{"compound": "ZrAu4", "space_group": "No. 62", "system": "r2SCAN cell and atomic positions, with c > a > b", "method": "HSE06", "ballistic conductance per unit area across the (111) plane [×10¹⁵ S/m²]": 0.381}
{"compound": "MoNiP2", "space_group": "No. 194", "system": "r2SCAN-relaxed structure", "method": "LAK", "ballistic conductance per unit area across the (0001) plane [×10¹⁵ S/m²]": 0.329, "ballistic conductance per unit area across the (10-10) plane [×10¹⁵ S/m²]": 0.323, "ballistic conductance per unit area across the (11-20) plane [×10¹⁵ S/m²]": 0.316, "ballistic conductance per unit area across the (10-11) plane [×10¹⁵ S/m²]": 0.328}
{"compound": "WNi4", "space_group": "No. 87", "system": "r2SCAN-relaxed structure", "method": "HSE06", "ballistic conductance per unit area across the (001) plane [×10¹⁵ S/m²]": 0.799, "ballistic conductance per unit area across the (100) plane [×10¹⁵ S/m²]": 0.515, "ballistic conductance per unit area across the (110) plane [×10¹⁵ S/m²]": 0.517, "ballistic conductance per unit area across the (101) plane [×10¹⁵ S/m²]": 0.745, "ballistic conductance per unit area across the (111) plane [×10¹⁵ S/m²]": 0.715}
{"compound": "lutetium monosilicide (LuSi)", "space_group": "No. 63", "method": "r²SCAN with spin–orbit coupling", "remark": "not checked against measurements", "ballistic conductance per unit area across the (111) plane [×10¹⁵ S/m²]": 0.572, "ballistic conductance per area, mean over all planes [×10¹⁵ S/m²]": 0.469}
{"compound": "NbIrSi", "space_group": "Pnma", "system": "r2SCAN structure, axes b < a < c", "method": "HSE06", "ballistic conductance per unit area across the (111) plane [×10¹⁵ S/m²]": 0.156}
{"compound": "Y2MgGe2", "space_group": "P4/mbm", "system": "r2SCAN structure", "method": "HSE06", "ballistic conductance per unit area across the (001) plane [×10¹⁵ S/m²]": 0.259, "ballistic conductance per unit area across the (100) plane [×10¹⁵ S/m²]": 0.171, "ballistic conductance per unit area across the (110) plane [×10¹⁵ S/m²]": 0.163, "ballistic conductance per unit area across the (101) plane [×10¹⁵ S/m²]": 0.250, "ballistic conductance per unit area across the (111) plane [×10¹⁵ S/m²]": 0.239}
{"compound": "CaRhIn4", "space_group": "No. 51", "system": "r2SCAN-relaxed structure, b < c < a", "method": "LAK", "ballistic conductance per unit area across the (111) plane [×10¹⁵ S/m²]": 0.293}
{"compound": "Al6Re", "space_group": "No. 63", "system": "r2SCAN cell and atomic positions, with c > a > b", "method": "HSE06", "ballistic conductance per unit area across the (001) plane [×10¹⁵ S/m²]": 0.315, "ballistic conductance per unit area across the (100) plane [×10¹⁵ S/m²]": 0.175, "ballistic conductance per unit area across the (010) plane [×10¹⁵ S/m²]": 0.273, "ballistic conductance per unit area across the (110) plane [×10¹⁵ S/m²]": 0.227, "ballistic conductance per unit area across the (101) plane [×10¹⁵ S/m²]": 0.235, "ballistic conductance per unit area across the (011) plane [×10¹⁵ S/m²]": 0.274}
{"compound": "Lu5Ir3", "space_group": "No. 193", "system": "r2SCAN-relaxed structure", "method": "r2SCAN", "ballistic conductance per unit area across the (0001) plane [×10¹⁵ S/m²]": 0.250, "ballistic conductance per unit area across the (10-10) plane [×10¹⁵ S/m²]": 0.252, "ballistic conductance per unit area across the (11-20) plane [×10¹⁵ S/m²]": 0.251, "ballistic conductance per unit area across the (10-11) plane [×10¹⁵ S/m²]": 0.265}
{"compound": "La3Sn7", "space_group": "No. 65", "system": "r²SCAN geometry, a < c < b setting", "method": "LAK", "ballistic conductance per unit area across the (001) plane [×10¹⁵ S/m²]": 0.322, "ballistic conductance per unit area across the (100) plane [×10¹⁵ S/m²]": 0.360, "ballistic conductance per unit area across the (010) plane [×10¹⁵ S/m²]": 0.256, "ballistic conductance per unit area across the (110) plane [×10¹⁵ S/m²]": 0.359, "ballistic conductance per unit area across the (101) plane [×10¹⁵ S/m²]": 0.328, "ballistic conductance per unit area across the (011) plane [×10¹⁵ S/m²]": 0.323}
{"compound": "AuCu3-type YSn3", "system": "r2SCAN-relaxed structure", "method": "r²SCAN with spin–orbit coupling", "ballistic conductance per unit area across the (001) plane [×10¹⁵ S/m²]": 0.799, "ballistic conductance per unit area across the (110) plane [×10¹⁵ S/m²]": 0.773, "ballistic conductance per unit area across the (111) plane [×10¹⁵ S/m²]": 0.765}
{"compound": "MoNiP", "space_group": "No. 189", "system": "r2SCAN-relaxed structure", "method": "PBEsol", "ballistic conductance per unit area across the (0001) plane [×10¹⁵ S/m²]": 0.445, "ballistic conductance per unit area across the (10-10) plane [×10¹⁵ S/m²]": 0.463, "ballistic conductance per unit area across the (11-20) plane [×10¹⁵ S/m²]": 0.463, "ballistic conductance per unit area across the (10-11) plane [×10¹⁵ S/m²]": 0.459}
{"compound": "CrB-type nickel monoboride", "system": "r²SCAN geometry, a < c < b setting", "method": "LAK", "ballistic conductance per unit area across the (001) plane [×10¹⁵ S/m²]": 0.841, "ballistic conductance per unit area across the (100) plane [×10¹⁵ S/m²]": 0.584, "ballistic conductance per unit area across the (010) plane [×10¹⁵ S/m²]": 0.693, "ballistic conductance per unit area across the (110) plane [×10¹⁵ S/m²]": 0.602, "ballistic conductance per unit area across the (101) plane [×10¹⁵ S/m²]": 0.675, "ballistic conductance per unit area across the (011) plane [×10¹⁵ S/m²]": 0.790}
{"compound": "LuPtAl", "space_group": "No. 62", "system": "r2SCAN cell and atomic positions, with c > a > b", "method": "PBEsol", "ballistic conductance per unit area across the (001) plane [×10¹⁵ S/m²]": 0.309, "ballistic conductance per unit area across the (100) plane [×10¹⁵ S/m²]": 0.425, "ballistic conductance per unit area across the (010) plane [×10¹⁵ S/m²]": 0.441, "ballistic conductance per unit area across the (110) plane [×10¹⁵ S/m²]": 0.451, "ballistic conductance per unit area across the (101) plane [×10¹⁵ S/m²]": 0.406, "ballistic conductance per unit area across the (011) plane [×10¹⁵ S/m²]": 0.420}
{"compound": "LaPd2Ga2", "space_group": "P4/nmm", "system": "r2SCAN structure", "method": "r²SCAN with spin–orbit coupling", "remark": "a lower, magnetic state may exist", "ballistic conductance per unit area across the (001) plane [×10¹⁵ S/m²]": 0.282, "ballistic conductance per unit area across the (100) plane [×10¹⁵ S/m²]": 0.684, "ballistic conductance per unit area across the (110) plane [×10¹⁵ S/m²]": 0.659, "ballistic conductance per unit area across the (101) plane [×10¹⁵ S/m²]": 0.643, "ballistic conductance per unit area across the (111) plane [×10¹⁵ S/m²]": 0.636}
{"compound": "Hf2Ge", "space_group": "No. 140", "system": "r2SCAN-relaxed structure", "method": "r²SCAN with spin–orbit coupling", "ballistic conductance per unit area across the (001) plane [×10¹⁵ S/m²]": 0.535, "ballistic conductance per unit area across the (100) plane [×10¹⁵ S/m²]": 0.275, "ballistic conductance per unit area across the (110) plane [×10¹⁵ S/m²]": 0.276, "ballistic conductance per unit area across the (101) plane [×10¹⁵ S/m²]": 0.473, "ballistic conductance per unit area across the (111) plane [×10¹⁵ S/m²]": 0.434}
{"compound": "CaGa2Al2", "space_group": "No. 139", "system": "r2SCAN-relaxed structure", "method": "LAK", "ballistic conductance per unit area across the (001) plane [×10¹⁵ S/m²]": 0.283, "ballistic conductance per unit area across the (100) plane [×10¹⁵ S/m²]": 0.450, "ballistic conductance per unit area across the (110) plane [×10¹⁵ S/m²]": 0.457, "ballistic conductance per unit area across the (101) plane [×10¹⁵ S/m²]": 0.428, "ballistic conductance per unit area across the (111) plane [×10¹⁵ S/m²]": 0.447}
{"compound": "NiAs-type IrSb", "system": "r2SCAN-relaxed structure", "method": "PBEsol", "remark": "the lattice has imaginary phonons at 295 K in one or more functionals", "ballistic conductance per unit area across the (0001) plane [×10¹⁵ S/m²]": 0.841, "ballistic conductance per unit area across the (10-10) plane [×10¹⁵ S/m²]": 0.806, "ballistic conductance per unit area across the (11-20) plane [×10¹⁵ S/m²]": 0.781, "ballistic conductance per unit area across the (10-11) plane [×10¹⁵ S/m²]": 0.786}
{"compound": "Rh2MoO6", "space_group": "No. 136", "system": "r2SCAN-relaxed structure", "method": "r²SCAN with spin–orbit coupling", "remark": "it has a gap, or nearly one, in some functional, so may be no metal", "ballistic conductance per unit area across the (001) plane [×10¹⁵ S/m²]": 0.139, "ballistic conductance per unit area across the (100) plane [×10¹⁵ S/m²]": 0.107, "ballistic conductance per unit area across the (110) plane [×10¹⁵ S/m²]": 0.117, "ballistic conductance per unit area across the (101) plane [×10¹⁵ S/m²]": 0.117, "ballistic conductance per unit area across the (111) plane [×10¹⁵ S/m²]": 0.120}
{"compound": "Lu5Sn3", "space_group": "No. 193", "system": "r2SCAN-relaxed structure", "method": "r²SCAN with spin–orbit coupling", "ballistic conductance per unit area across the (0001) plane [×10¹⁵ S/m²]": 0.208, "ballistic conductance per unit area across the (10-10) plane [×10¹⁵ S/m²]": 0.163, "ballistic conductance per unit area across the (11-20) plane [×10¹⁵ S/m²]": 0.166, "ballistic conductance per unit area across the (10-11) plane [×10¹⁵ S/m²]": 0.194}
{"compound": "HfPtAl", "space_group": "No. 189", "system": "r2SCAN-relaxed structure", "method": "HSE06", "ballistic conductance per unit area across the (0001) plane [×10¹⁵ S/m²]": 0.665, "ballistic conductance per unit area across the (10-10) plane [×10¹⁵ S/m²]": 0.319, "ballistic conductance per unit area across the (11-20) plane [×10¹⁵ S/m²]": 0.311, "ballistic conductance per unit area across the (10-11) plane [×10¹⁵ S/m²]": 0.599}
{"compound": "La3Pd4Si4", "space_group": "No. 71", "system": "r2SCAN-relaxed structure, a < b < c", "method": "r2SCAN", "ballistic conductance per unit area across the (111) plane [×10¹⁵ S/m²]": 0.488}
{"compound": "rocksalt lanthanum monotelluride", "space_group": "No. 225", "system": "r2SCAN-relaxed structure", "method": "HSE06", "remark": "without dispersion, so weakly bound layers or chains may lie too far apart", "ballistic conductance per unit area across the (001) plane [×10¹⁵ S/m²]": 0.505, "ballistic conductance per unit area across the (110) plane [×10¹⁵ S/m²]": 0.549, "ballistic conductance per unit area across the (111) plane [×10¹⁵ S/m²]": 0.565}
{"compound": "nickeline (NiAs)", "space_group": "P63/mmc", "method": "r2SCAN", "remark": "not checked against measurements; the lattice has imaginary phonons at 295 K in one or more functionals", "ballistic conductance per unit area across the (0001) plane [×10¹⁵ S/m²]": 0.994, "ballistic conductance per unit area across the (10-10) plane [×10¹⁵ S/m²]": 0.856, "ballistic conductance per unit area across the (11-20) plane [×10¹⁵ S/m²]": 0.883, "ballistic conductance per unit area across the (10-11) plane [×10¹⁵ S/m²]": 0.877, "ballistic conductance per area, mean over all planes [×10¹⁵ S/m²]": 0.883}
{"compound": "YNiGa", "space_group": "No. 62", "system": "r2SCAN cell and atomic positions, with c > a > b", "method": "HSE06", "ballistic conductance per unit area across the (001) plane [×10¹⁵ S/m²]": 0.356, "ballistic conductance per unit area across the (100) plane [×10¹⁵ S/m²]": 0.462, "ballistic conductance per unit area across the (010) plane [×10¹⁵ S/m²]": 0.508, "ballistic conductance per unit area across the (110) plane [×10¹⁵ S/m²]": 0.516, "ballistic conductance per unit area across the (101) plane [×10¹⁵ S/m²]": 0.433, "ballistic conductance per unit area across the (011) plane [×10¹⁵ S/m²]": 0.478}
{"compound": "Ca5Hg3", "space_group": "No. 140", "system": "r2SCAN-relaxed structure", "method": "LAK", "ballistic conductance per unit area across the (001) plane [×10¹⁵ S/m²]": 0.383, "ballistic conductance per unit area across the (100) plane [×10¹⁵ S/m²]": 0.318, "ballistic conductance per unit area across the (110) plane [×10¹⁵ S/m²]": 0.338, "ballistic conductance per unit area across the (101) plane [×10¹⁵ S/m²]": 0.348, "ballistic conductance per unit area across the (111) plane [×10¹⁵ S/m²]": 0.350}
{"compound": "AlB2", "space_group": "P6/mmm", "method": "r2SCAN", "remark": "not checked against measurements", "ballistic conductance per unit area across the (0001) plane [×10¹⁵ S/m²]": 1.02, "ballistic conductance per unit area across the (10-10) plane [×10¹⁵ S/m²]": 0.744, "ballistic conductance per unit area across the (11-20) plane [×10¹⁵ S/m²]": 0.708, "ballistic conductance per unit area across the (10-11) plane [×10¹⁵ S/m²]": 0.823, "ballistic conductance per area, mean over all planes [×10¹⁵ S/m²]": 0.819}
{"compound": "Mg2Ir5GeB2", "space_group": "P4/mbm", "system": "r2SCAN structure", "method": "LAK", "ballistic conductance per unit area across the (001) plane [×10¹⁵ S/m²]": 0.368, "ballistic conductance per unit area across the (100) plane [×10¹⁵ S/m²]": 0.212, "ballistic conductance per unit area across the (110) plane [×10¹⁵ S/m²]": 0.201, "ballistic conductance per unit area across the (101) plane [×10¹⁵ S/m²]": 0.359, "ballistic conductance per unit area across the (111) plane [×10¹⁵ S/m²]": 0.351}
{"compound": "SrPd2Sb2", "space_group": "No. 129", "system": "r2SCAN-relaxed structure", "method": "HSE06", "ballistic conductance per unit area across the (001) plane [×10¹⁵ S/m²]": 0.211, "ballistic conductance per unit area across the (100) plane [×10¹⁵ S/m²]": 0.468, "ballistic conductance per unit area across the (110) plane [×10¹⁵ S/m²]": 0.477, "ballistic conductance per unit area across the (101) plane [×10¹⁵ S/m²]": 0.442, "ballistic conductance per unit area across the (111) plane [×10¹⁵ S/m²]": 0.461}
{"compound": "LaAl4", "space_group": "No. 139", "system": "r2SCAN-relaxed structure", "method": "HSE06", "ballistic conductance per unit area across the (001) plane [×10¹⁵ S/m²]": 0.646, "ballistic conductance per unit area across the (100) plane [×10¹⁵ S/m²]": 0.518, "ballistic conductance per unit area across the (110) plane [×10¹⁵ S/m²]": 0.524, "ballistic conductance per unit area across the (101) plane [×10¹⁵ S/m²]": 0.531, "ballistic conductance per unit area across the (111) plane [×10¹⁵ S/m²]": 0.530}
{"compound": "SrZn2Ge2", "space_group": "No. 139", "system": "r2SCAN-relaxed structure", "method": "PBEsol", "ballistic conductance per unit area across the (001) plane [×10¹⁵ S/m²]": 0.262, "ballistic conductance per unit area across the (100) plane [×10¹⁵ S/m²]": 0.324, "ballistic conductance per unit area across the (110) plane [×10¹⁵ S/m²]": 0.317, "ballistic conductance per unit area across the (101) plane [×10¹⁵ S/m²]": 0.320, "ballistic conductance per unit area across the (111) plane [×10¹⁵ S/m²]": 0.315}
{"compound": "NaCl-type hafnium(IV) carbide", "system": "r2SCAN-relaxed structure", "method": "LAK", "ballistic conductance per unit area across the (001) plane [×10¹⁵ S/m²]": 0.246, "ballistic conductance per unit area across the (110) plane [×10¹⁵ S/m²]": 0.262, "ballistic conductance per unit area across the (111) plane [×10¹⁵ S/m²]": 0.275}